Computed values

LiBeBO3 in P-1 / PBE0 / calculated Eg 8.86 eV
Y3Co8Sn4 in P63mc / DFT (r2SCAN) / calculated Eg 0.00 eV
K4Hf5O12 in P-3m1 / DD-r2SCANH with spin-orbit coupling / calculated Eg 5.89 eV
Tl2MnSnSe4 in I-42m / hybrid DFT (HSE06) / calculated Eg 1.15 eV
La2Be2O5 in C2/c / HSEsol / calculated Eg 5.66 eV
Ti3VO8 in C222 / r2SCAN+U / calculated Eg 1.26 eV
HoAsO4 in I41/amd / hybrid DFT (HSE06) (remark: 4f levels left out) / calculated Eg 6.13 eV
ScPdSn in P-62m / DFT (r2SCAN) / calculated Eg 0.00 eV
Cu2ZnSnTe2Se2 in P1 / hybrid DFT (HSE06) / calculated Eg 0.72 eV
AgCu2PS4 in I-42m / hybrid DFT (HSE06) / calculated Eg 2.54 eV
RbCu2TaSe4 in Ama2 / DD-RSH-CAM with spin-orbit coupling / calculated Eg 3.19 eV
Co2Al in P-3m1 / DFT (r2SCAN) / calculated Eg 0.00 eV